DFT results

tetragonal Ta4CoSi (P4/mcc), neutral He_i center, supercell size: 24 atoms by r2SCAN => maximum change in position of a host atom 0.158 angstrom
Ti3Nb3GeSi2 (P-62m) by MACE-MPA-0 (machine-learned potential) (remark: without LO-TO splitting) => maximum zone-center phonon frequency (no LO-TO splitting) 390 cm⁻¹
tetragonal Sr8Ag (I4/mmm) by PET-OMat-S (machine-learned potential) => ΔEf 0.01 eV per atom
orthorhombic zirconium(IV) selenide (ZrSe2) (Pca2_1) by r2SCAN => average volume per atom 23.4 A^3/atom
trigonal CdHgSSe (P3m1), Te_S center (next to 4 Cd), 1/9 substitution by r2SCAN => substitution energy E_sub 0.59 eV
trigonal ordered Ba0.75Sr0.25Mg2 (P3m1), K_Ba center (next to 3 Ba, 12 Mg and 1 Sr), 1/9 substitution by HSEsol => D(E) averaged from about 0.4 eV below to about 0.4 eV above EF 0.659 states/eV per atom
K2LiRhF6 (Fm-3m) by PBEsol (remark: doubtful) => harmonic mean of the directional hole effective masses 4.883 mₑ
monoclinic Fe3Co2Ni7(001) slab (C2), thickness t = 18.1 Å by SevenNet-0 (machine-learned potential) => E_surf 1.75 J m-2
Fe3Co3PdNi9 (Pm), neutral Co vacancy (next to 1 Co, 2 Fe, 7 Ni and 2 Pd), 32-atom cell by r2SCAN => mean radial displacement of the defect's first coordination shell (positive outward) -0.023 angstrom, maximum change in position of a host atom 0.142 angstrom
silver nickel oxide (AgNiO2), (100) thin film, with a thickness of about 10 Å, orientation given in the ordered crystal's own axes by HSE06 => net magnetization 0.25 μ_B/atom
tetragonal LaPd4Al2 (I4/mmm) by LDA => D(E) averaged from about 0.4 eV below to about 0.4 eV above EF 0.440 states/eV per atom
Cd3Hg3S5Te (P3m1), neutral Te interstitial, 36-atom cell by PBE0 => theoretical largest gap near EF 1.115 eV, theoretical energy separation between the highest filled and lowest empty states 1.115 eV